First-principles data

DFT-r2SCAN gives a neutral silicon self-interstitial in HfZr$_{3}$Si$_{4}$S$_{4}$ in I4mm (24-atom cell, chemical potentials of the pure elements) a ΔE$_{f}$ of 5.21 eV.

DFT-r2SCAN gives a neutral magnesium-on-vanadium antisite in MgV$_{2}$O$_{6}$ (magnesium metavanadate) in C2/m (27-atom cell, chemical potentials of the pure elements) a ΔE$_{f}$ of 4.99 eV.

DFT (LDA) gives a neutral antimony-on-gallium antisite in GaAlSb$_{2}$ (gallium aluminum antimonide) in R3m (28-atom cell, chemical potentials of the pure elements) a ΔE$_{f}$ of 1.65 eV.

DFT (LDA) gives a neutral vacant aluminum site (site 1 of 2) in GaAl$_{2}$BAs$_{4}$ in Cm (32-atom cell, chemical potentials of the pure elements) (remark: doubtful: it includes the strain energy of another functional's geometry) a ΔE$_{f}$ of 2.83 eV.

DFT-r2SCAN gives a neutral Ga vacancy in In3GaTe2Se2 in P3m1 (32-atom cell, from the pure elements) (remark: doubtful: it includes the strain energy of another functional's geometry) a ΔE$_{f}$ of 2.22 eV.

MACE-MPA-0 (machine-learned potential) predicts that a neutral C vacancy in Zr2CN in R-3m (28-atom cell, from the pure elements) has a ΔE$_{f}$ of 1.77 eV.

PBE+D3 predicts that a neutral vacant gallium site (site 1 of 2) in GaSe (gallium selenide) in P-6m2 ((0001) biaxial strain ε = -0.75%, 32-atom cell, Se-rich limit) (remark: doubtful: it includes the strain energy of another functional's geometry) has a ΔE$_{f}$ of 1.52 eV.

DFT-PBEsol predicts that a neutral vacant nitrogen site in Hf$_{2}$CN in R-3m (32-atom cell, chemical potentials of the pure elements) has a ΔE$_{f}$ of 3.59 eV.

r2SCAN+D3(BJ) gives a neutral interstitial H atom in Mo$_2$TiWS$_8$ in P$\bar{6}$m2, No. 187 (36-atom cell, from the pure elements) a ΔE$_{f}$ of 1.50 eV.

r2SCAN+D3(BJ) predicts that a neutral P interstitial in Ru2PSb in Pmn21 (32-atom cell, from the pure elements) (remark: doubtful: it includes the strain energy of another functional's geometry) has a ΔE$_{f}$ of 1.00 eV.

SevenNet-0+D3(BJ) (machine-learned potential) predicts that a neutral vacant sulfur site (4-fold site) in a sheet of TiS$_{3}$ (titanium trisulfide) (S-rich case, periodic cell with 32 atoms) has a ΔE$_{f}$ of 1.39 eV.

DFT-PBE predicts that a neutral C interstitial in L12 MnNi3 in Pm-3m (32-atom cell, Ni-rich) has a ΔE$_{f}$ of 0.28 eV.

EAM (force field) predicts that a neutral Fe interstitial in Fe in Fm-3m (27-atom cell, from the pure elements) has a ΔE$_{f}$ of 2.90 eV.

PBE+D3 predicts that a neutral vacant calcium site in 6R-calcium digermanide in R-3m (Ca-rich case, periodic cell with 24 atoms) (remark: doubtful: it includes the strain energy of another functional's geometry) has a ΔE$_{f}$ of 2.63 eV.

DFT-PBEsol predicts that a neutral cobalt-on-silver antisite (next to 7 Ag, 3 Co and 2 Cu) in intermetallic CoAg$_{2}$Cu in Cm (24-atom cell, chemical potentials of the pure elements) has a ΔE$_{f}$ of 0.33 eV.

PET-OMAD-S (machine-learned potential) gives a neutral arsenic-on-gallium antisite in Ga$_{2}$AlAs$_{3}$ (gallium aluminum arsenide) in Imm2 (30-atom cell, chemical potentials of the pure elements) a ΔE$_{f}$ of 1.88 eV.